Computed values

Mo3TeSe4S (P3m1)
functional: r²SCAN+rVV10
atomic volume: 20.9 Å^3/atom